Te(10-10) (P3121)/Sb2Te2Se(0001) (R-3m) interface
functional: r2SCAN+rVV10
work per unit area to separate the interface into two free surfaces: 0.242 J m⁻²
minimum interfacial distance: 3.46 Å

Mo on Si(110)
functional: r²SCAN
interfacial energy γ: 0.515 J m⁻²

P63mc AlN(10-10) on Ibam SiSe2(010)
functional: r2SCAN+rVV10
work per unit area to separate the interface into two free surfaces: 0.402 J m⁻²
minimum interfacial distance: 2.70 Å
interface dipole barrier: 0.875 eV

P2/c GdTaO4(010) on R-3m NaErS2(0001)
functional: r2SCAN+rVV10
work per unit area to separate the interface into two free surfaces: 0.327 J m⁻²
minimum interfacial distance: 2.30 Å
interface dipole barrier: 0.361 eV